Simulation summary

Q: What does the spin-polarised Bethe-Salpeter equation (on G0W0's levels from HSE06) give for Mg3NiO4 (space group Pm-3m)?
A: The energy of the lowest d-d exciton by the Bethe-Salpeter equation is 1.19 eV.